Calculated properties

one zirconium atom on an unsupported 1T-TiS2 monolayer with two sulfur vacancies, one on each side, at the closest possible distance; HSE06+rVV10 on r²SCAN+rVV10 geometries (remark: the same calculation in r2SCAN+rVV10 missed its lab check; the empty opening is metastable); energy relative to the free atom (at the transition state for passing through) -5.79 eV; energy relative to an adatom on the pristine sheet (at the transition state for passing through) 0.39 eV
one Br atom on free-standing pristine monolayer 1H-WS2; r²SCAN+rVV10 (remark: r2SCAN+rVV10 missed the one such barrier measured; bonds of the sheet break open; new bonds form within the sheet); energy relative to the free atom (at the transition state for passing through) 9.15 eV; energy relative to ½ Br2 (at the transition state for passing through) 10.31 eV
one Nb atom on free-standing monolayer 1T-SnS2 with one S vacancy in the upper face; r²SCAN+rVV10 (remark: this method missed its lab check; may not be converged); energy relative to the free atom (at the transition state for passing through) -5.29 eV; energy relative to bulk Nb (at the transition state for passing through) 1.48 eV; energy relative to an adatom on the pristine sheet (at the transition state for passing through) 0.14 eV
individual Fe atom on a free-standing 1H-WS2 monolayer in which O occupies one S site of the upper S plane; r²SCAN+rVV10 (remark: this method missed its lab check; the path crosses beside the opening); energy relative to the free atom (at the transition state for passing through) 0.80 eV; energy relative to bulk Fe (at the transition state for passing through) 5.69 eV; energy relative to an adatom on the pristine sheet (at the transition state for passing through) 2.46 eV